Calculated properties

In2Ga5AlN8 (P3m1) | DFT (r2SCAN) | frequency of the lowest Γ-point optical mode (negative values denote imaginary frequencies) 48.54 cm-1 | orientation-averaged phonon thermal conductivity at 300 K 59.15 W m-1 K-1 | in-plane (⊥ c) lattice thermal conductivity at 300 K 75.68 W m-1 K-1 | lattice thermal conductivity κ_L along c at 300 K 26.10 W m-1 K-1 | directionally averaged lattice thermal conductivity at 300 K without isotope scattering 63.49 W m-1 K-1
EuAgSF (P4/nmm) | DFT (r2SCAN) | average DOS within approximately ±0.2 eV of the Fermi level 2.163 states/eV per atom | spin polarization near E_F 98.50 % | largest single-site spin moment (m_max) 6.769 Bohr magnetons